First-principles data

PBE0-D3(BJ) gives the gas-phase reaction ZnMe(OMe) → ZnHMe + HCHO (remark: not checked against measurements) an enthalpy change of the reaction at 298 K of 131.7 kJ/mol and an entropy of reaction, ΔS_rxn (T = 298 K, P = 1 bar) of 125 J/(mol K). ωB97M-V//ωB97X-D3(BJ) gives the gas-phase oxidative-addition pathway from Ru(CH2CHCHCH2)(CO)2 + H2 to RuH2(CH2CHCHCH2)(CO)2 (remark: this method missed its lab check on transition metals' reaction enthalpies; a species has a lower, rearranged form) a ΔH of reaction at 298 K of -38.2 kJ/mol, a Gibbs free energy change for the reaction at 100 °C and 1 bar of 5.4 kJ/mol, a Gibbs free energy change for the reaction at 200 °C and 1 bar of 17.4 kJ/mol, a Gibbs free energy change for the reaction at 300 °C and 1 bar of 29.5 kJ/mol and a Gibbs free energy change for the reaction at 400 °C and 1 bar of 41.7 kJ/mol. ωB97M-V//PBE0-D3(BJ) predicts that the gas-phase reaction AlH3(NEtMe2) + H2O → AlH2(OH)(NEtMe2) + H2 (remark: not checked against measurements) has an enthalpy change of the reaction at 298 K of -120.3 kJ/mol, a ΔG (298 K, 1 bar) of -111 kJ/mol, a ΔG (500 K, 1 bar) of -105 kJ/mol and a ΔG (700 K, 1 bar) of -101 kJ/mol. ωB97M(2)//PBE0-D3(BJ) predicts that the gas-phase reaction CH2CHNH2 → CH2CH + NH2 (remark: not checked against measurements) has a molar reaction enthalpy at 298 K of 435.3 kJ/mol. rev-vdW-DF2//PBE0-D3(BJ) predicts that the gas-phase reaction SiBr(CH3)3 → C2H6 + SiBrCH3 (remark: not checked against measurements) has a molar reaction enthalpy at 298 K of 223.9 kJ/mol. rev-vdW-DF2//PBE0-D3(BJ) gives the gas-phase reaction Nb(CH3O)5 → NbH(CH3O)4 + HCHO (remark: not checked against measurements) a molar reaction enthalpy at 298 K of 201.0 kJ/mol. PW6B95-D3(BJ)//ωB97X-D3(BJ) gives the vapor-phase ligand metathesis of WF6 with AlI3 giving WF5I and AlFI2 (remark: not checked against measurements) a ΔH of reaction at 298 K of 21.6 kJ/mol. r2SCAN-D4//PBE0-D3(BJ) predicts that the gas-phase reaction V(NiPr2)4 → V(NHiPr)(NiPr2)3 + propene (remark: not checked against measurements) has an enthalpy change of the reaction at 298 K of 20.1 kJ/mol. r2SCAN-D4//PBE0-D3(BJ) predicts that the gas-phase reaction RuCpEt(CO)2 + HF → RuEtF(CO)2 + CpH (remark: not checked against measurements) has an enthalpy change of the reaction at 298 K of 125.1 kJ/mol. PBE0-D3(BJ) predicts that the gas-phase reaction InCl2(NHEt) → InHCl2 + HN=CHMe (remark: not checked against measurements) has an enthalpy change of the reaction at 298 K of 97.3 kJ/mol and an entropy of reaction, ΔS_rxn (T = 298 K, P = 1 bar) of 159 J/(mol K). ωB97M(2)//PBE0-D3(BJ) gives the gas-phase reaction IrCp(cod) + NH3 → Ir(NH2)(cod) + CpH (cod: 1,5-cyclooctadiene) (remark: not checked against measurements; a species has a lower, rearranged form) an enthalpy change of the reaction at 298 K of 250.2 kJ/mol. ωB97M(2)//PBE0-D3(BJ) predicts that the gas-phase reaction BiH2(OH) → BiH + H2O (remark: not checked against measurements; spin-orbit coupling is treated only roughly) has an enthalpy change of the reaction at 298 K of -5.8 kJ/mol. PBE0-D3(BJ) predicts that the gas-phase reaction Al(CH3)ClF → Al(CH3)F + Cl (remark: not checked against measurements) has a molar reaction enthalpy at 298 K of 487.3 kJ/mol and a ΔS_reaction (T = 298 K, P = 1 bar) of 129 J/(mol K). r2SCAN+rVV10//PBE0-D3(BJ) gives the gas-phase reaction Mo(CH2CHCH2)Cp(CO)2 → Mo(CH2CHCH2)Cp(CO) + CO (remark: the same calculation in ωB97M-V missed its lab check; a ground state's spin is unsure) a molar reaction enthalpy at 298 K of 230.4 kJ/mol. r2SCAN-D4//ωB97X-D3(BJ) predicts that the gas-phase oxidative-addition pathway from Pt(CH3)2 + CH3OH to PtH(CH3O)(CH3)2 (remark: the same calculation in ωB97M-V missed its lab check on transition metals' reaction enthalpies) has a ΔH of reaction at 298 K of -24.5 kJ/mol. ωB97M(2)//PBE0-D3(BJ) predicts that the gas-phase reaction RuBr3 + NH3 → RuBr2(NH2) + HBr (remark: not checked against measurements; a ground state's spin is unsure) has an enthalpy change of the reaction at 298 K of 47.6 kJ/mol. PW6B95-D3(BJ)//ωB97X-D3(BJ) gives the gas-phase reaction Zr(N(CH3)2)4 + cyclo[NHSiH2NHSiH2] → Zr(NHSiH2NHSiH2N(CH3)2)(N(CH3)2)3 (second reactant: a molecular model of a silazane ring of two Si; surface modeled: silicon nitride) (remark: not checked against measurements; the new group bends back onto the metal, which a surface may not allow; a structure keeps a stray imaginary mode) a ΔH of reaction at 298 K of -129.3 kJ/mol. ωB97M(2)//PBE0-D3(BJ) gives the gas-phase reaction RuCp(dmpd) + H2 → RuCpH + Hdmpd (dmpd: 2,4-dimethylpentadienyl) (remark: not checked against measurements) an enthalpy change of the reaction at 298 K of 310.4 kJ/mol. ωB97M-V//PBE0-D3(BJ) gives the gas-phase reaction SiCl3CH2CHCH2 → CH2CHCH2Cl + SiCl2 (remark: not checked against measurements) a molar reaction enthalpy at 298 K of 302.4 kJ/mol. CCSD(T)//ωB97X-D3(BJ) gives the protolytic ligand substitution of TaF5(g) with HN(CH3)2(g) that produces Ta(N(CH3)2)F4(g) and releases HF(g) (remark: the same calculation in ωB97M-V missed its lab check on transition metals' reaction enthalpies) a ΔH of reaction at 298 K of 39.2 kJ/mol. r2SCAN+rVV10//PBE0-D3(BJ) predicts that the gas-phase reaction CH3I → CH3 + I has a molar reaction enthalpy at 298 K of 217.8 kJ/mol. ωB97M(2)//PBE0-D3(BJ) gives the gas-phase reaction CH3CH(CH3)NCHCH3 → CH3CHNCHCH3 + CH3 (remark: not checked against measurements) a molar reaction enthalpy at 298 K of 329.4 kJ/mol. r2SCAN-D4//ωB97X-D3(BJ) predicts that the gas-phase reaction Ru(dmbd)(CO)2 + SiH3NHSiH3 → RuH(N(SiH3)2)(dmbd)(CO)2 (second reactant: a molecular model of an imide bridge; surface modeled: silicon nitride; dmbd: 2,3-dimethylbutadiene) (remark: not checked against measurements; the new group bends back onto the metal, which a surface may not allow) has a ΔH of reaction at 298 K of -12.6 kJ/mol. ωB97M-V//PBE0-D3(BJ) in PySCF gives the gas-phase reaction InMe2Cl + NH3 → InMe2(NH2) + HCl (remark: not checked against measurements) an enthalpy change of the reaction at 298 K of 116.6 kJ/mol. PBE0-D3(BJ)//ωB97X-D3(BJ) gives the gas-phase insertion SiF4 + SiCl2 → SiCl2FSiF3 a ΔH of reaction at 298 K of -125.7 kJ/mol. CCSD(T)//PBE0-D3(BJ) gives the gas-phase reaction Mo(O)HF2 → MoOF + HF (remark: not checked against measurements) an enthalpy change of the reaction at 298 K of 218.1 kJ/mol. PBE0-D3(BJ)//ωB97X-D3(BJ) gives the gas-phase reaction Ni(CH2CHCH2)2 + HCl → Ni(CH2CHCH2)Cl + CH3CHCH2 (remark: the same calculation in ωB97M-V missed its lab check on transition metals' reaction enthalpies) a ΔH of reaction at 298 K of -20.2 kJ/mol. RPBE//PBE0-D3(BJ) gives the gas-phase reaction CH3C(O)CHCCH2 → CH2CCHCO + CH3 (remark: not checked against measurements) a molar reaction enthalpy at 298 K of 315.7 kJ/mol. CCSD(T)//PBE0-D3(BJ) gives the gas-phase reaction Al(CH3)I2 → Al(CH3)I + I (remark: not checked against measurements) a molar reaction enthalpy at 298 K of 342.8 kJ/mol. ωB97M-V//PBE0-D3(BJ) gives the gas-phase reaction cyclo[C(CCH2)CHCHCHCH] → cyclo[C(CCH)CHCHCHCH] + H a molar reaction enthalpy at 298 K of 343.5 kJ/mol. r2SCAN-D4//ωB97X-D3(BJ) gives the reaction of SiH3N(CH3)2 with Si2H6 to form CH3N(CH3)SiH2SiH3 and SiH4 in the gas phase (remark: not checked against measurements) a ΔH of reaction at 298 K of 3.9 kJ/mol. PBE0-D3(BJ)//ωB97X-D3(BJ) predicts that the gas-phase ligand exchange Cu(iPr-amd) + Al(CH3)2Cl → CuCl + Al(iPr-amd)(CH3)2 (iPr-amd: N,N'-diisopropylacetamidinate) (remark: not checked against measurements) has a ΔH of reaction at 298 K of -96.7 kJ/mol.